amorphous InGaZnO4 (cooled at 270 K/ps), O atom (bonded to 1 In and 3 Zn; 3.54 Å from the defect) at interstitial H (charge +1; as a hydroxyl; nearest metals Zn at 2.5 Å, Zn at 2.5 Å, In at 2.7 Å, Ga at 3.0 Å and Ga at 3.0 Å) | LAK on r2SCAN geometries (remark: such values missed their lab check; a learned potential made the glass) | oxygen-17 quadrupolar coupling C_Q 1.93 MHz
amorphous multicomponent oxide with In, Ga and Zn cations in a mole ratio of 2:2:1, O atom (bonded to 1 In, 1 Ga and 2 Zn; 2.98 Å from the defect) at interstitial H (charge -1; as a hydroxyl; nearest metals In at 2.5 Å, In at 2.7 Å, Ga at 2.8 Å, In at 2.8 Å and In at 2.9 Å) | HSE06 on r2SCAN geometries (remark: such values missed their lab check; a learned potential made the glass; metals trap two of the electrons, and in HSE06 such forms are almost never as stable as charge +1) | oxygen-17 quadrupolar coupling C_Q 2.54 MHz
amorphous multicomponent oxide with In, Ga and Zn cations in a mole ratio of 1:2:1, O atom (bonded to 1 In, 1 Ga and 1 Zn; 3.00 Å from the defect) at an O vacancy (charge +2; the missing O was bonded to 3 Ga; nearest metals Ga at 2.0 Å, Ga at 2.1 Å, Ga at 2.2 Å, Zn at 2.7 Å and Zn at 3.1 Å) | HSE06 on r2SCAN geometries (remark: such values missed their lab check; a learned potential made the glass) | oxygen-17 quadrupolar coupling C_Q 6.00 MHz
amorphous In-Ga-Zn oxide (In:Ga:Zn = 4:2:3), O atom (bonded to 4 In; 3.67 Å from the defect) at an O vacancy (charge 0; the missing O was bonded to 2 In and 2 Zn; nearest metals In at 2.1 Å, Zn at 2.1 Å, Zn at 2.6 Å, In at 3.2 Å and In at 3.5 Å) | HSE06 on r2SCAN geometries (remark: such values missed their lab check; a learned potential made the glass; it may ionize in a larger cell; includes a lasting rearrangement of the glass) | oxygen-17 quadrupolar coupling C_Q 3.41 MHz
amorphous In-Ga-Zn oxide (In:Ga:Zn = 1:1:2), O atom (bonded to 1 Ga and 2 Zn at 1.83 to 1.97 Å), defect-free, quenched sample 2 | r2SCAN with semicore states (remark: such values missed their lab check; a learned potential made the glass) | oxygen-17 quadrupolar coupling C_Q 5.18 MHz
amorphous In-Ga oxide (In:Ga = 3:1), O atom (bonded to 3 In at 2.03 to 2.07 Å), defect-free, quenched sample 2 | HSE06 on r2SCAN geometries (remark: such values missed their lab check; a learned potential made the glass) | oxygen-17 quadrupolar coupling C_Q 5.71 MHz
amorphous multicomponent oxide with In, Ga and Zn cations in a mole ratio of 3:1:2, O atom (bonded to 4 In; 2.82 Å from the defect) at interstitial H (charge +1; as a hydroxyl; nearest metals Ga at 2.4 Å, In at 2.6 Å, In at 2.6 Å, Zn at 2.7 Å and In at 2.8 Å) | LAK on r2SCAN geometries (remark: such values missed their lab check; a learned potential made the glass) | oxygen-17 quadrupolar coupling C_Q 2.70 MHz